{"formula": "Ca3SnTe4", "sg": "P4/mmm, No. 123", "xc": "HSE06 + SOC", "undoped Seebeck coefficient with scattering by density of states (600 K) [μV/K]": 138, "undoped Seebeck coefficient with scattering by density of states (900 K) [μV/K]": 148}
{"formula": "LaRhP", "sg": "I41md, No. 109", "xc": "r²SCAN", "percent change of axes for 1 percent of volume (a)": 0.39, "percent change of axes for 1 percent of volume (c)": 0.22}
{"formula": "FeInF6", "sg": "R-3, No. 148", "case": "600 K", "xc": "r2SCAN+U", "frequency below which heat is carried (50%) [cm-1]": 58, "frequency below which heat is carried (90%) [cm-1]": 250}
{"formula": "ordered GeSe0.75S0.25", "sg": "P-1, No. 2", "xc": "r²SCAN", "Frohlich coupling (hole)": 0.70, "Frohlich coupling (electron)": 0.43}
{"formula": "Ba2CoInO5", "sg": "P21, No. 4", "case": "300 K", "xc": "r2SCAN+U", "median speed (heat carriers along the best direction) [km/s]": 1.7, "median lifetime (heat carriers along the best direction) [ps]": 5.4}
{"formula": "Sm2MnTiO6", "sg": "P21/c, No. 14", "case": "600 K", "xc": "r2SCAN+U", "cubic forces at classical thermal displacements percent of harmonic": 21, "four phonon percent of heat carrying phonons scattering": 15, "tunnelling percent of conductivity": 30}
{"formula": "Co5Ga3", "sg": "Cmmm, No. 65", "xc": "r²SCAN", "rms displacement along one axis at 298 K (Co) [Å]": 0.069, "rms displacement along one axis at 298 K (Ga) [Å]": 0.067}
{"formula": "sarcopside-type cobalt(II) phosphate", "case": "300 K", "xc": "r2SCAN+U", "frequency below which heat is carried (50%) [cm-1]": 66, "frequency below which heat is carried (90%) [cm-1]": 167}